Simulation summary

crystal; theory; remark; result
CNH₂* → CNH* + H* on the Si-terminated TaSi₂(101̄2) surface; r²SCAN+rVV10//rev-vdW-DF2; "not checked against measurements; the surface itself rearranges"; reaction energy E_rxn, non-interacting separate adsorbates -0.30 eV
gas-phase reaction GaCl2(OSiMe3) → GaCl2 + OSiMe3; a collision-limit estimate on CCSD(T)//PBE0-D3(BJ); not checked against measurements; "maximum possible log10 k∞ at 200 °C, k∞ in s⁻¹ -29.8; maximum possible log10 k∞ at 300 °C, k∞ in s⁻¹ -21.1; maximum possible log10 k∞ at 400 °C, k∞ in s⁻¹ -15.0"